DFT results

BaHSeBr in P6_3mc by N12 (remark: without LO-TO splitting) => maximum zone-center phonon frequency (no LO-TO splitting) 2361 cm^-1
C10H10AuN2Se8 in P-1 by rVV10 (remark: without LO-TO splitting) => maximum zone-center phonon frequency (no LO-TO splitting) 3039 cm^-1
WTa5Ag2 in P-4m2 by MACE-MPA-0 (machine-learned potential) (remark: without LO-TO splitting) => maximum zone-center phonon frequency (no LO-TO splitting) 122 cm^-1
TiCr2Pt9 in P4/mmm by MACE-MPA-0 (machine-learned potential) (remark: without LO-TO splitting) => maximum zone-center phonon frequency (no LO-TO splitting) 210 cm^-1
RbIrS2 in P-3m1 by MACE-MPA-0+D3(BJ) (machine-learned potential) (remark: without LO-TO splitting) => maximum zone-center phonon frequency (no LO-TO splitting) 348 cm^-1
LiScNbCoCu2Al3 in Pm by PET-OMat-S (machine-learned potential) (remark: without LO-TO splitting) => maximum zone-center phonon frequency (no LO-TO splitting) 364 cm^-1
HfPdGa in P-62m by DFT (PBEsol) (remark: without LO-TO splitting) => maximum zone-center phonon frequency (no LO-TO splitting) 218 cm^-1
PdNiCuIn in Pmmm by HSE06 hybrid DFT (remark: without LO-TO splitting) => maximum zone-center phonon frequency (no LO-TO splitting) 221 cm^-1
Tl5Sn3 in P4/mmm by HSE06 hybrid DFT (remark: doubtful: it relaxed to a cell whose proportions differ from the given one's by over 8%; without LO-TO splitting) => maximum zone-center phonon frequency (no LO-TO splitting) 68 cm^-1
Y2Pt5P2 in P4/mmm by DFT (PBEsol) (remark: without LO-TO splitting) => maximum zone-center phonon frequency (no LO-TO splitting) 427 cm^-1
C34H28N4 in C2/m, external pressure of 6 GPa by HSE06+D3(BJ) (remark: without LO-TO splitting) => maximum zone-center phonon frequency (no LO-TO splitting) 3324 cm^-1
Hf3GaC in Pm-3m by PET-OMat-S (machine-learned potential) (remark: without LO-TO splitting) => maximum zone-center phonon frequency (no LO-TO splitting) 614 cm^-1